When the (001) surface of Zr5Te4 (I4/m) (7.6 Å film) is calculated with r²SCAN, the DOS near E<sub>F</sub> (about ±0.2 eV) is 0.901 states/eV per atom. We ran HSE03 on the (100) facet of orthorhombic Al<sub>2</sub>GaAuLa (No. 44) (film 6.5 angstroms in thickness) (remark: doubtful) and found that its DOS near E<sub>F</sub> (about ±0.2 eV) is 0.408 states/eV per atom. We ran PBEsol+SOC on a (1 0 0)-oriented NdRh2Ge2 surface (#139) (4.1 Å film) and found that its DOS near E<sub>F</sub> (about ±0.2 eV) is 2.963 states/eV per atom, its maximum local spin moment is 3.135 μ_B and its maximum on-site orbital magnetic moment (absolute value) is 4.087 μ_B. We ran r²SCAN on the (10-11) surface of Ag5Al2 (R-3m) (5.0 Å film) (remark: doubtful: the cells may differ in a second way, such as a distortion that only some of them made, so their differences needn't come from the stated change) and found that its DOS near E<sub>F</sub> (about ±0.2 eV) is 0.304 states/eV per atom. We ran HSE06 on the (11-20) surface of SrAgCu (P-6m2) (11.2 Å film) and found that its DOS near E<sub>F</sub> (about ±0.2 eV) is 0.359 states/eV per atom. When the (11-20) facet of trigonal IrMgSrO<sub>6</sub> (No. 149) (film 5.2 angstroms in thickness) is calculated with HSE06, the DOS near E<sub>F</sub> (about ±0.2 eV) is 0.312 states/eV per atom. We ran PBEsol on a (11-20) surface slab of TaLaSi<sub>3</sub> (thickness t ≈ 9 Å (ordered-cell indices), Sn substitution at the outermost Si sites) and found that its DOS near E<sub>F</sub> (about ±0.2 eV) is 0.569 states/eV per atom. We ran HSEsol+SOC on a (10-10) film of Hf2AlB6 (about 9 Å thick ({11-20} on the underlying hexagonal axes), with Nb for the outermost Hf) and found that its DOS near E<sub>F</sub> (about ±0.2 eV) is 0.251 states/eV per atom. When tetragonal Al<sub>4</sub>Pd<sub>3</sub>Mn (No. 123) is calculated with PBEsol, the DOS near E<sub>F</sub> (about ±0.2 eV) is 0.485 states/eV per atom, the spin polarisation of the electronic states near the Fermi level is -37.74 %, the Hill-averaged shear modulus G<sub>H</sub> is 64.21 GPa, the VRH-averaged elastic modulus E is 170.6 GPa, the elastic constant C<sub>11</sub> is 221.9 GPa and the elastic constant C<sub>12</sub> is 146.5 GPa. We ran BEEF-vdW on a (100) surface slab of InSrP (thickness t ≈ 7 Å (ordered-cell indices), Ba substitution at the outermost Sr sites) (remark: doubtful) and found that its DOS near E<sub>F</sub> (about ±0.2 eV) is 0.435 states/eV per atom. We ran HISS on a (100) film of ZrPd2Al5 (about 10 Å thick (on the ordered crystal's own axes), with Ga for the outermost Al) and found that its DOS near E<sub>F</sub> (about ±0.2 eV) is 0.275 states/eV per atom. We ran r²SCAN on the (101) facet of tetragonal In<sub>4</sub>AuPd (No. 123) (film 7.4 angstroms in thickness) and found that its DOS near E<sub>F</sub> (about ±0.2 eV) is 0.382 states/eV per atom.